Formula & Symmetry & Case & Functional & Remark & Result \\
\hline
VMo3Ga2C2 & P3m1 & neutral Mo vacancy (site 2 of 3), 32-atom cell & N12 & doubtful: the average over energy may be far from the value at the Fermi level itself, and can even change the other way & DOS near E_F (about ±0.4 eV) 0.591 states/eV per atom \\
Ni₇Ti & Fm3̄m, no. 225 & Hf incorporated on the Ti sublattice (Hf_Ti), 1 out of 4 & r2SCAN+rVV10 & - & DOS near E_F (about ±0.4 eV) 0.944 states/eV per atom; spin polarization around the Fermi energy -64.87 %; total spin magnetic moment of the cell 12.29 μB; maximum local spin moment 0.985 μB \\
Al₃Au₈La₃ & P1̄, no. 2 & neutral La vacancy defect (Vac_La) (8-fold site), 28 atoms/cell & HISS & - & DOS near E_F (about ±0.4 eV) 0.394 states/eV per atom \\
Cs₂P₂MnSe₆ & P2₁/c, no. 14 & - & DFT (LDA) & - & maximum local spin moment 4.659 μB \\
FeBi₂TiO₆ & R3, no. 146 & - & TM & - & maximum local spin moment 3.550 μB \\
H₂MnOCl₂(100) & Pnma, no. 62 & t_film = 4.4 Å & PBEsol+SOC & - & calculated E_gap 1.80 eV \\
SnN₂(001) & Pa3̄, no. 205 & t_film = 10.2 Å & hybrid DFT (HSE06) & - & calculated minimum vertical band gap 1.622 eV \\
In₂BaO₄ & P2₁/m, no. 11 & - & hybrid DFT (HSE06) & - & mean interatomic distance between barium and its 7 nearest neighbouring atoms 2.778 angstrom \\